Calculated properties

Task: estimate the HSEsol result for the cobalt sulfide CoS2 (space group Pa-3).
Answer: enthalpy of formation -0.57 eV/atom
When CoS2 (Pa-3) is measured, the formation enthalpy is -33.5 kcal/mol (298 K).

Task: estimate the optB88-vdW result for ClI (space group P21/c).
Answer: enthalpy of formation -0.27 eV/atom
As measured, it has a formation enthalpy of -8.44 kcal/mol (α, 298 K).

Q: What does r2SCAN, corrected for spin-orbit coupling give for ClO8Pb2Se2V (space group P21)?
A: The enthalpy of formation is -1.42 eV/atom.

Q: What does r2SCAN+rVV10 give for the nickel phosphide Ni3P (space group I-4)?
A: The enthalpy of formation is -0.45 eV/atom.
In experiments on it, the formation enthalpy is -52.57 kcal/mol, or -0.5699 eV/atom (298 K).

Task: estimate the PET-OMat (a learned potential that was trained on PBE), at its own relaxed structure and not DFT's result for aragonite-type CO3Sr.
Answer: enthalpy of formation -2.28 eV/atom
Experiment gives it a formation enthalpy of -1218 kJ/mol, or -2.525 eV/atom (strontianite, 298 K).

Q: What does GGA-PBE give for the lanthanum boride LaB6 (space group Pm-3m)?
A: The enthalpy of formation is -0.56 eV/atom.
In the lab, it shows a formation enthalpy of -400 kJ/mol (cubic hexaboride).

Task: estimate the MACE-MPA-0 (a learned potential that was trained on PBE), at its own relaxed structure and not DFT's result for C14 Fe2Sc.
Answer: enthalpy of formation -0.24 eV/atom

Task: estimate the GGA-PBEsol result for the manganese boride MnB4 (space group P21/c).
Answer: enthalpy of formation -0.33 eV/atom